DFT results

Q: What does GGA-PBEsol give for a sheet of W2Te3S?
A: The formation energy per atom is -0.27 eV per atom.

Task: estimate the PBE0@PBE result for PbCa2F6 [P-3m1, No. 164].
Answer: calculated band gap 6.80 eV